Computed values

| Compound | Space group | Case | Method | Result |
|---|---|---|---|---|
| HfTiTaN3 | I4mm | - | PBEsol | volume 10 Å³/atom |
| InTaO4 | Cmmm | - | HSE06 | theoretical smallest direct gap 4.191 eV |
| CaLa2Zn | P4/mmm | (100) biaxial strain, ε∥ = +1.6%, ε⊥ = 0 | PBEsol | density of states within about 0.2 eV of the Fermi level 1.183 states/eV per atom; mean Fermi velocity 2.391 10⁵ m/s; energy relative to the unstrained cell 3.173 meV/atom; mean in-plane stress, positive in tension 0.904 GPa |
| CaFe2Si2 | I4/mmm | -2% uniaxial strain along [100] | PBEsol | lowest optical phonon at the zone centre (negative if imaginary) 187.9 cm⁻¹ |